Simulation summary

compound  space group  system  method  remark  result
Ni3Si4  C2/m  -  MS1  doubtful: it includes the strain energy of another functional's geometry  formation enthalpy -0.30 eV per atom
Mg4PdAg2Sn  R-3m  neutral Mg vacancy (V(Mg)) (14-fold site), 32-atom cell, chemical potentials of the pure elements  r2SCAN+rVV10  doubtful  ΔE_f 1.06 eV
Mg3Hg2Se5  I-4m2  -  r2SCAN  -  computed minimum vertical band gap 0.980 eV
KH3Cu2S2O10  C2/m  Au substituting for Cu, 1 in 4  DSH  doubtful: a missing or small moment may come from starting with too little spin, or none  net magnetic moment of the simulation cell (spin only) 2 Bohr magnetons